| Formula | Space group | System | Method | Remark | Result |
|---|---|---|---|---|---|
| Ni5Cu3In4 | P3m1 | Cd substituting for In (next to 3 Cu, 3 In and 8 Ni), 1 in 12 | r2SCAN | - | unit cell dimension a 4.253 Å; c 10.60 Å; average distance from the dopant site to its 14 nearest neighbors 2.806 Å; relative change in mean atomic volume -0.156 % |
| In5AlAs3Sb3 | Amm2 | (110) surface, 8.2 Å film | HSE06 | doubtful: it includes the strain energy of another functional's geometry | surface energy γ 0.31 J/m2 |
| Nb1 Ni3 | P6_3/mmc | (10-10) face, 8.8 Å thick film | r2SCAN | - | average distance from each atom to its closest neighbor 2.438 Å; extent of the slab's atomic coordinates along the surface normal 7.065 Å; minimum nearest-neighbour distance 2.388 Å |
| S3 Sn1 Sr1 | R-3 | - | r2SCAN | - | E_form -1.24 eV per atom |
| Ge2 Ti2 W1 | P4/mbm | neutral V_Ti, 30-atom supercell, referenced to the pure elements | HSE06 | doubtful: it includes the strain energy of another functional's geometry | formation enthalpy 3.11 eV |
| plumbic oxide | Pnma | (100) face, 16.3 Å thick film | PBEsol | - | surface energy γ 0.55 J/m2 |
| Nb1 O8 Ta1 V2 | Immm | neutral v_V, 36-atom supercell | PBEsol | - | electronic density of states near the Fermi level (within about 0.4 eV) 0.423 states/eV per atom; spin polarisation near the Fermi level 77.76 %; net spin magnetization integrated over the cell 6.797 Bohr magnetons; maximum local spin moment 1.376 Bohr magnetons |
| Al1 Au1 Ta2 | - | (110) thin film, ≈8 Å thick, Al → Sn substitution at the outermost Al sites | PBEsol | - | electronic density of states near the Fermi level (within about 0.2 eV) 0.579 states/eV per atom |